{"compound": "rhombohedral Ni₃MnSe₆", "space_group": "R3, rhombohedral", "method": "r²SCAN", "Ni-3d N(EF) per eV per Ni atom": 0.41, "Mn-3d N(EF) per eV per Mn atom": 0.31, "Se-4p N(EF) per eV per Se atom": 0.34}
{"compound": "monoclinic Rb₃SmDy₂Se₆", "space_group": "C2/m, monoclinic", "method": "r²SCAN+rVV10", "energy separation ΔE to the next valence band [eV]": 0.00}